First-principles data

[DFT-PBEsol] tetragonal CoCu₃Ni₃ (I4mm): theoretical electronic band gap = 0.0 eV
[DFT-PBEsol] tetragonal Fe₃RuTi₄ (P4/mmm): theoretical electronic band gap = 0.0 eV
[hybrid DFT (HSE06)] monoclinic AlAsIn₂P₂ (Cm): conduction-band effective mass = 0.11 m_0
[hybrid DFT (HSE06)] Hf8NiAu3 (P4/mmm) (remark: doubtful: it includes the strain energy of another functional's geometry): formation enthalpy = -0.4 eV/atom
[LDA (VWN)] cubic Al₃Np (Pm-3m), ε_[110] = +1.5%, uniaxial (remark: not the ground state): total magnetic moment per atom = 1.0 μ_B/atom
[DFT-PBEsol] orthorhombic Al₆Ni₅Pt (Cmmm): average DOS within approximately ±0.4 eV of the Fermi level = 0.429 states/eV per atom
[DFT (r2SCAN)] tetragonal F₆K₃Sc (I4/m): cell volume per atom = 17 A^3/atom
[rVV10] tetragonal CH₄N₂Se (P-42₁m), (001) plane strained biaxially by +3%: theoretical smallest valence-to-conduction band gap at the same k-point = 3.357 eV
[rev-vdW-DF2] monoclinic Te₃Ti (P2₁/m): cell volume per atom = 27 A^3/atom
[WC] hexagonal BaBiHg (P6₃/mmc): formation enthalpy = -0.8 eV/atom
[DFT-PBEsol] trigonal Mn₂Rh₃Sb (P-3m1), (0001) plane strained biaxially by +1.5% (remark: doubtful): strain-induced change in total energy = 7.023 meV atom⁻¹
[DFT (LDA)] Ge4SeTe3 (Pm), -0.8% uniaxial strain along [100] (remark: doubtful: the gap is so narrow that the bands may be inverted): conduction-band effective mass = 0.11 m_0
[DFT (LDA)] trigonal Bi₂Sb₄SeTe₈ (P3m1), +2.25% [1-100]/[11-20] shear strain: theoretical electronic band gap = 0.2 eV
[hybrid DFT (HSE06)] cubic CoIr (Pm-3m) (remark: not the ground state): formation enthalpy = -0.2 eV/atom
[DFT-PBEsol] AlB2-type B₂Cr: formation enthalpy = -0.4 eV/atom [observed: formation enthalpy -30 kcal/mol, or -0.434 eV/atom (298 K)]
[PET-OMat-S (machine-learned potential)] Fe5BGe2 (I4/mcm), +2% biaxial strain in the (100) plane: strain-induced change in total energy = 5.907 meV atom⁻¹, mean in-plane normal stress in the tension-positive convention = 4.119 GPa